Calculated properties

* Si(100)-(2×1) with H-Si-Si-H surface dimers (one H per dimer atom), methylsilane adsorbed, surface cell area 1.18 nm², p = 10 Pa: transition-state theory on ωB97M-V//r2SCAN+rVV10 (remark: not checked against measurements) log10 θ_mol,eq (fractional, non-reactive) at 250 °C -8.4